Calculated properties

Q: What does DFT (r2SCAN) give for Ge on Ga's site with added H near the interface of Al2O3 on cation-terminated In0.5Ga0.5As(001) (3.6 Å into the In0.5Ga0.5As from interface 1, the upper cation-terminated (001) face of In0.5Ga0.5As against Al2O3) (remark: one site in one model; shallow levels aren't counted; the passivant doesn't stay bonded at the defect; includes a wider rearrangement of the stack)?
A: The charge state stable throughout the band gap of In0.5Ga0.5As is 2 e.